DFT results

| Compound | Symmetry | System | Functional | Mean atomic volume [Å^3/atom] |
|---|---|---|---|---|
| RuNiCu3 | I4mm | -0.8% biaxial strain in the (110) plane | r2SCAN meta-GGA | 11.7 |
| Zr2GeSiO8 | I-4, no. 82 | - | DFT (PBE) | 10.4 |